Computed values

Calculations on the Σ7 (321) symmetric tilt boundary about [-111] in CsCl-type RuAl with cobalt in place of aluminum (3.0 at/nm² of solute) with DFT (r2SCAN) yield a nearest-neighbor Co-Ru distance (shortest) of 2.37 Å, a nearest-neighbor Co-Al distance (shortest) of 2.79 Å, a Co solute Bader net charge of 0.10 e, a segregation-induced normal expansion of the grain boundary, relative to the undecorated boundary of -0.04 Å and a Co dopant magnetic moment of 1.99 μ_B.